1. [Mn(C2H7NO)2(H2O)2]²⁺ complex in water, distorted octahedral, sextet, ligand bound by 2 alcohol OH and 2 amine N, protonated at coordinated alcohol O ×2; ligand, in any protonation state: ethanolamine: B3LYP-D4/C-PCM with no outer waters length of the bond between Mn and the amine N of the ligand 2.235 Å, Mn–OH (ligand alcohol) bond distance 2.272 Å, d(Mn–OH2) 2.227 Å